Simulation summary

hydroxylated monoclinic ZrO2(-111), with 4.5 bridging OH per nm², reaction O-H* + (O)2Zr(NEtMe)2* → (O)3Zr(NEtMe)* + HNEtMe (later ligand exchange; following O-H* + Zr(NEtMe)4 → O-Zr(NEtMe)3* + HNEtMe and then O-H* + O-Zr(NEtMe)3* → (O)2Zr(NEtMe)2* + HNEtMe; the grafted Zr is bonded to four O of the surface), 1.33 nm² cell by HSE06-D3(BJ)//r2SCAN+rVV10 (remark: not checked against measurements; may be largely strain) → desorption energy of the gaseous product 1.57 eV
dimer-reconstructed Si(100)-(2×1) surface with each dimer atom capped by one Cl, etch step (*Si)SiCl3 + Br(g) → *Si• + SiBrCl3(g) (Br• breaking the last Si-Si back bond; once the site has reacted with 2 Cl2), 1.18 nm² cell by rev-vdW-DF2//r2SCAN+rVV10 (remark: not checked against measurements; includes the strain of a crowded layer; its electronic state is in doubt) → desorption energy of the gaseous product 0.31 eV
clean GaAs(110) surface, etch step *AsH2 + *AsH → *As + AsH3(g) (AsH3 forming from AsH2 and a neighbouring AsH; once the site has reacted with 3 HF), 1.35 nm² cell by RPBE//r2SCAN+rVV10 (remark: not checked against measurements; a better way to the gas may need less; the product's form varies between like surfaces; the reference surface relaxed to a lower form) → desorption energy of the gaseous product 0.33 eV
α-cristobalite SiO2(101) with a surface NH2 density of 4.9 nm⁻², etch step (*O)3SiF + HF(g) + NH3(g) → (*O)2SiF2 + *OH + NH3(g) (HF breaking the Si-O back bond, with NH3 as the proton's relay), 1.63 nm² cell by HSE06-D3(BJ)//r2SCAN+rVV10 (remark: not checked against measurements; a better way to the gas may need less; the surface is metastable, as it has a lower form) → desorption energy of the gaseous product 0.38 eV
fluorinated monoclinic HfO2(-111), with 18.3 F per nm², ligand transfer F* + TiCl4 → Cl* + TiFCl3, which hands Cl to a top Hf atom (originally bonded to 5 F and 3 O; already with 2 Cl in place of as many F; already 2.8 Å from its original site), 1.31 nm² cell by RPBE//r2SCAN+rVV10 (remark: not checked against measurements; includes a rearrangement after desorption; the starting surface has a lower form; the surface is metastable, as it has a lower form) → desorption energy of the gaseous product -1.68 eV
Ge(111) with one F bonded to every outermost Ge atom, etch step (*Ge)GeF3 + HCl(g) → *GeH + GeClF3(g) (HCl breaking the last Ge-Ge back bond; once the site has reacted with 2 F2), 1.25 nm² cell by rev-vdW-DF2//r2SCAN+rVV10 (remark: not checked against measurements; a better way to the gas may need less; an adsorbed atom starts beneath the surface; other bonds change too) → desorption energy of the gaseous product 0.48 eV
β-Si3N4(0001) surface with 6.0 NH2/nm² and 6.0 NH/nm², reaction N-H* + Sn(iPr)(NMe2)3 → N-Sn(iPr)(NMe2)2* + HNMe2 (first ligand exchange), 1.50 nm² cell by HSE06-D3(BJ)//r2SCAN+rVV10 with a ωB97M-V cluster correction (remark: not checked against measurements; includes a rearrangement after desorption) → desorption energy of the gaseous product -0.52 eV